Computed values

HSE run on C17H14O3S2 (space group P-1, #2) finished: computed VBM–CBM gap = 3.65 eV
HSE run on Al2K3H9 (space group P63/mmc, #194) finished: computed VBM–CBM gap = 4.13 eV